Simulation summary

We ran PBE+U on Mn2Tc2O7 (space group I41/amd, No. 141) and found that its V/N is 11.7 Å³ per atom.